DFT results

Calculations on the indium gallium nitride In<sub>2</sub>GaN<sub>3</sub> [Immm] with AM05 (remark: doubtful: the gap is so narrow that the bands may be inverted) yield a CBM effective mass of 0.08 m_0.

Calculations on NbSiC<sub>2</sub> [R3m] with DFT (PBEsol) yield an elastic stiffness constant C<sub>13</sub> of 111.3 GPa, an elastic stiffness constant C<sub>33</sub> of 386.1 GPa, an elastic stiffness constant C<sub>44</sub> of 37.13 GPa, a Drude ħω_p (rms average over x, y and z) of 3.818 eV, a free-carrier plasma energy in the ab plane of 3.823 eV and a ħω_p,c of 3.808 eV.